Simulation summary

baddeleyite-type hafnium(IV) oxide, Ti_{Hf} center, N↑ − N↓ equivalent to 1 μB at q = +1 and 0 μB at q = 0 | HISS (remark: the host also self-traps holes; such values missed their lab check) | vertical photoionisation energy for hole release from charge state +1 2.34 eV
A-type lanthanum sesquioxide, Al_{La}–F_{O} center, most stable configuration of each charge state | DD-r2SCAN (remark: the supercell may bias an open shell's anisotropy; unreliable, as a carrier is only weakly bound; not checked against measurements) | formation energy sensitivity to equibiaxial tensile strain in the (001) plane for the defect with charge 0, ∂E_form/∂ε 167 meV/% | strain derivative of the defect formation energy for uniaxial stress along [100] (tensile strain positive), charge state 0, minimum over defect orientations 7 meV/% | strain sensitivity of the defect formation energy under [100] uniaxial tensile stress, signed maximum over orientations (q = 0) 55 meV/%
Ag grown pseudomorphically on Fe(100) | r2SCAN+rVV10 (remark: this method missed its lab check on wetting) | layer 1 addition energy per atom, relative to the equilibrium bulk metal (negative: wets) -0.22 eV | energy per atom to add ML 2, referenced to strain-free bulk metal -0.04 eV | energy per atom to add ML 3, referenced to strain-free bulk metal 0.02 eV | excess surface energy of the monolayer-covered substrate over the bare substrate, bulk-metal reference -0.42 J m-2 | E_b per atom at 1 ML vs. free atoms (positive = bound) 3.39 eV | ΔE_bury per atom (first ML beneath one substrate layer) 1.25 eV
rupture of the silicon–oxygen bond of the low-k organosilicate model compound Si(CH3)(OH)2-OSiH3 by the HF2⁻ anion in an aqueous medium, 3 added explicit waters, c(etchant) = 1 mol/L, along the associative path | LC-ωPBE-D3(BJ)/SMD//B3LYP-D4 (remark: this method missed its lab check) | Gibbs free energy of the reactant complex relative to the separated reactants at 25 °C 17.0 kJ/mol | ΔG‡(TS1) vs. separated reactants (Si–F formation + H transfer, 25 °C) 65.1 kJ/mol | relative Gibbs energy of the intermediate adduct (25 °C, separated reactants taken as zero) 52.0 kJ/mol | free energy of the second transition state (Si–O bond breaking and hydrogen transfer) with respect to the isolated reactants at 25 °C 59.3 kJ/mol | free energy of the product complex with respect to the isolated reactants at 25 °C 15.5 kJ/mol
AlH2Cl* → AlH2* + Cl* on Al/Ni-terminated NiAl(110) | RPBE//rev-vdW-DF2 (remark: no saddle was found on the path) | energy barrier of the proposed pathway from the adsorbed reactant 0.70 eV | E_a,app along the proposed path (gas-phase reactant as reference) -0.72 eV
Ni_Al in Al3Sc(111) (Al/Sc-terminated, site depth 2.5 Å) | rev-vdW-DF2 | signed vertical distance of Ni above the clean slab's top atoms -2.56 angstrom | off-center displacement of Ni 0.09 angstrom | distance between Ni and the closest Al atom 2.77 angstrom | distance between Ni and the closest Sc atom 2.85 angstrom | net Bader charge of Ni -1.07 e | maximum relaxation distance of any host atom 0.17 angstrom
initially bare Ni(111), after adsorbing 14.4 Cl per nm², 0.62 nm² cell | r2SCAN+rVV10 (remark: a rebuilt layer, which a real surface needn't reach; its electronic state is in doubt) | N_broken (back bonds, per cell) 16
gaseous CuCp(CO), name: carbonyl(cyclopentadienyl)copper | ωB97M-V//ωB97X-D3(BJ) (remark: not checked against measurements; the ion is at best metastable) | adiabatic electron affinity (AEA) -0.15 eV | vertical detachment energy of the anion 0.83 eV
In-Ga-Zn oxide (amorphous, 1:3:2 metal atomic ratio), O atom (bonded to 2 Ga and 1 Zn; 3.16 Å from the defect) at an O vacancy (charge +2; the missing O was bonded to 2 Ga and 1 Zn; nearest metals Ga at 2.3 Å, Zn at 2.7 Å, Ga at 3.2 Å, Ga at 3.4 Å and Zn at 3.5 Å) | HSE06 on r2SCAN geometries (remark: such values missed their lab check; a learned potential made the glass) | nuclear quadrupole coupling constant C_Q of ¹⁷O 5.51 MHz
amorphous In-Ga oxide (In:Ga = 1:1), Ga atom (bonded to 5 O; 3.88 Å from the defect) at an O vacancy (charge +2; the missing O was bonded to 1 In and 2 Ga; nearest metals Ga at 1.8 Å, In at 2.3 Å, Ga at 2.7 Å, Ga at 2.8 Å and In at 3.2 Å) | LAK on r2SCAN geometries (remark: such values missed their lab check; a learned potential made the glass; includes a lasting rearrangement of the glass) | ⁷¹Ga quadrupolar coupling constant C_Q -10.8 MHz
C2H2 adsorbed on the Rh(211) surface | optB88-vdW//rev-vdW-DF2 (remark: the same calculation in rev-vdW-DF2 missed its lab check on binding energies) | adsorption free energy in the harmonic approximation at 200 °C and 10 Pa -1.72 eV | adsorption free energy in the harmonic approximation at 300 °C and 10 Pa -1.47 eV | adsorption free energy in the harmonic approximation at 400 °C and 10 Pa -1.21 eV
amorphous indium gallium zinc oxide (In:Ga:Zn = 2:1:2 in atomic ratio) with interstitial hydrogen, averaged across samples, E_F at the CBM, relative to half the H2 energy | DD-PBE0 (remark: a learned potential made the glass; not checked against measurements) | ΔE_f of the most stable configuration among the sites, q = +1 -0.96 eV | formation energy at the most stable site in charge state -1 (hydride only at charge -1) 0.48 eV
five-coordinate site of ScF3(100), reaction ScBr* + 2 F* → Sc vacancy + ScF2Br(g) at a top Sc atom (originally bonded to 5 F), periodic surface cell, 1.62 nm² in area | ωB97M-V//r2SCAN+rVV10 (remark: not checked against measurements; the vacancy's form may be peculiar to r2SCAN+rVV10) | energy to desorb the etch product 5.61 eV
the gas-phase dissociative electron attachment e⁻ + Si(nPr)F3 → SiF3 + nPr⁻ | CCSD(T)//ωB97X-D3(BJ) (remark: not checked against measurements) | 0 K thermochemical threshold energy 4.25 eV
hydroxylated α-Al2O3(0001) surface with 15.3 bridging OH groups per nm², Ta atom (in C8H24N4Ta; bonded to 4 N, and to O of the surface) of the adsorbed product of the step O-H* + Ta(NMe2)5 → O-Ta(NMe2)4* + HNMe2, adsorbate coverage of 0.73 per nm² | HSE06 ΔSCF on r2SCAN+rVV10 geometries (remark: not checked against measurements; the product may have lower forms; less sure for a transition metal in a compound) | core-level Ta 4f7/2 binding-energy shift (relative to Ta bonded to 5 N in gaseous Ta(NMe2)5) -0.43 eV
AlIr in Pm-3m, vacancy-mediated Ir self-diffusion jump, jump vector (1, 0, 0) in fractional coordinates, jump length 2.99 Å | PBEsol (remark: not checked against measurements) | energy barrier E_b 4.89 eV
(10-10) surface of fluorinated wurtzite-type ZnO, 11.9 F atoms/nm², reaction Zn* + 2 F* + HCl(g) → Zn vacancy + ZnFCl(g) + HF(g) at a top Zn atom (originally bonded to 4 F and 1 O), periodic surface cell, 1.34 nm² in area | rev-vdW-DF2//r2SCAN+rVV10 (remark: r2SCAN+rVV10 missed its lab check on which materials etch; the surface is metastable, as it has a lower form) | energy change of the overall reaction per etched atom 1.60 eV
bare W(100) surface, one impact of a neutral 8 eV He atom, target at 0 K, bombarded at normal incidence, line of incidence 0.55 Å from W in the surface plane and 1.49 Å from W 1.5 Å beneath it, depth zero at the highest host atom, negative on the vacuum side | r2SCAN molecular dynamics (remark: one trajectory, not a mean) | projectile nearest-neighbour distance after 20.4 fs 2.13 angstrom | projectile nearest-neighbour distance after 24 fs 2.61 angstrom | projectile nearest-neighbour distance after 27.4 fs 2.95 angstrom | projectile nearest-neighbour distance after 30.9 fs 3.38 angstrom | projectile nearest-neighbour distance after 34.3 fs 3.67 angstrom
thermal ALD of NiSi on Ni/Si-terminated NiSi(111) from Ni(tmeda)Cl2, then SiH4, doses: 10 Pa for 2 s then 100 Pa for 10 s, with 5 s purges, tmeda: tetramethylethylenediamine | a mean-field microkinetic model on optB88-vdW//rev-vdW-DF2 (worse than guessing on published processes) (remark: this model missed its lab check; growth from the precursor alone may be false; the model has no sink for the precursor's carbon, so any that stays limits growth; some by-products' volatility is assumed; a dose's limit may be the assumed depth at some temperatures) | T_low of the atomic layer deposition window, scanned from 50 to 400 °C 225 °C
isolated system of one neutral neon atom and one neutral tin atom, lowest electronic state found, relative to the separated-atom limit | scalar-relativistic Hartree-Fock (remark: not checked against measurements) | interatomic potential at 0.2 Å 9135.8 eV | interatomic potential at 0.25 Å 5621.2 eV | interatomic potential at 0.3 Å 3704.3 eV | interatomic potential at 0.35 Å 2586.1 eV | interatomic potential at 0.4 Å 1861.9 eV | interatomic potential at 0.45 Å 1351.4 eV
wurtzite AlN in P63mc, O on N's site, charge -1, atom: Al with 1 O at 1.74 Å and 3 N at 1.87 to 1.89 Å, 1.7 Å from the defect | PBEsol ΔSCF on r2SCAN geometries (remark: such values missed their lab check, which had only other elements) | Al 2p core-level shift (CLS) referenced to the ideal bulk crystal -0.39 eV
the reaction CH3CH* → CH3C* + H* on Co/Si-terminated CoSi(100) | harmonic transition-state theory on RPBE//rev-vdW-DF2 | log10 of the forward rate constant in s⁻¹ at 200 °C 6.6 | log10 of the forward rate constant in s⁻¹ at 300 °C 7.8 | log10 of the forward rate constant in s⁻¹ at 400 °C 8.7 | log10(k_rev/s⁻¹) at 300 °C, per site at unit coverages 10.2
h-boron nitride, C_{N} center, at the measured lattice, charge 0, spin 1/2, about D3h symmetry, nucleus: B with 3 N at 1.44 to 1.45 Å, 3.85 Å from the atom with the most spin, mean of 6 alike | DD-PBE0 on HSE06 geometries | isotropic ¹¹B hyperfine coupling constant -1.50 MHz | ¹¹B anisotropic hyperfine constant b (A∥ = a + 2b) 0.38 MHz | ¹¹B nuclear quadrupole coupling eQV_zz/h 3.77 MHz | spin-up minus spin-down electron count in the atom's Voronoi cell 0.000 electrons
CaCu5-type Cu5Y | RPBE + Boltzmann transport (remark: the same calculation in r2SCAN missed its lab check) | electron-phonon resistivity at 295 K along [100] 13.7 μΩ-cm | ρ_ph along the c axis at 295 K 6.01 μΩ-cm | average electrical resistivity over crystal directions at 295 K, phonon scattering only 9.61 μΩ-cm